Simulation summary

At the MACE-MPA-0 (machine-learned potential) level, the (110) facet of Co-Ni-Cu compound CoNiCu [P4mm] (film thickness 5.2 Å) shows a surface energy of 2.02 J m⁻².
At the r²SCAN level, a neutral In vacancy (site 4 of 5) in In5AlAs6 [Pm] (24-atom cell, from the pure elements) (remark: doubtful) shows an E_form of 3.83 eV.
At the r²SCAN level, the (110) surface of Ag2CuAl [P4mm] (6.4 Å film) shows a surface energy of 1.16 J m⁻².
According to PBEsol+D3(BJ), HgMgS2Se2Zn2 [Cm] (remark: doubtful: it includes the strain energy of another functional's geometry) has a ΔE_mix vs. Cm MgHgZn2Se4 and Cm MgHgZn2S4 of -1.702 meV per atom.
According to PBEsol, titanium tungsten carbide (Ti2W2C3) [C2/m] has a mean atomic volume of 11.0 Å^3/atom.
At the PET-OMat-S (machine-learned potential) level, the Sr-Ag-Al compound Sr2AgAl [P21/m] (remark: doubtful: it relaxed to a cell whose proportions differ from the given one's by over 8%; without LO-TO splitting) shows a highest optical phonon frequency at Γ of 221 cm^-1.
According to BEEF-vdW, Ge incorporated on the Zn sublattice in barium zinc oxide (Ba2ZnO3) [C2/c] (1 out of 4) (remark: doubtful: it includes the strain energy of another functional's geometry) has a substitution energy E_sub of 0.79 eV.
At the PBEsol level, Nb substituting for Pb in rock-salt PbTe [Fm-3m] (1 in 16) (remark: doubtful) shows a substitution energy E_sub of 2.08 eV.
At the r²SCAN level, KCd2Zn2As3 [R-3m] shows a lattice constant a of 4.233 Å and a c of 37.77 Å.
At the HSE06 level, a slab model of the (110) surface of Zr-Ag compound ZrAg4 (slab thickness ca. 14 Å, Miller indices {210} referred to the underlying cubic lattice) shows a workfunction of 4.40 eV.
At the SevenNet-0 (machine-learned potential) level, KPtF6 [R-3] shows a B_0 of 17 GPa.
At the PET-OMat-S (machine-learned potential) level, the Ba-Ni-Zn compound BaNi3Zn2 [P6/mmm] shows a B_0 of 85 GPa.